Zn3CoLa [Pm-3m], under an applied pressure of 5 GPa / optB88-vdW+SOC / net moment: 0.00 μB per atom